Computed values

WSiC2 in P3m1
functional: r2SCAN+rVV10
remark: doubtful: it includes the strain energy of another functional's geometry
formation energy: 0.17 eV/atom

CuLaO3 in R-3c
functional: SevenNet-l3i5 (machine-learned potential)
formation energy: -2.01 eV/atom

Ti5HfN6 in P2/m
functional: PET-OMat-S (machine-learned potential)
formation energy: -1.78 eV/atom

Si5C4Ge in I-4m2
functional: MACE-MPA-0 (machine-learned potential)
formation energy: -0.08 eV/atom

VCuLa2O6 in P4/mmm
functional: PBEsol
formation energy: -2.65 eV/atom

Ga3InN4 in P-6m2
functional: LDA
remark: doubtful: it includes the strain energy of another functional's geometry
formation energy: -0.29 eV/atom

Sc2BN3 in P-3m1
functional: LDA
formation energy: -1.14 eV/atom

NbTaP2 in P3m1
functional: WC
remark: doubtful: it includes the strain energy of another functional's geometry
formation energy: -0.16 eV/atom